Mn7BO12 (I41/acd); r2SCAN+U; magnetization: 1.65 T; spin polarization at the Fermi level: 100 %
RbCrMo2O8 (P-3m1); r2SCAN+U; number of electrons in occupied 4p states per Rb atom: 6.0; DOS-weighted average of E − E_VBM over occupied Rb 4p states: -8.87 eV; number of electrons in occupied 3d states per Cr atom: 4.0; DOS-weighted average of E − E_VBM over occupied Cr 3d states: -2.20 eV; number of electrons in occupied 4d states per Mo atom: 3.4; DOS-weighted average of E − E_VBM over occupied Mo 4d states: -4.43 eV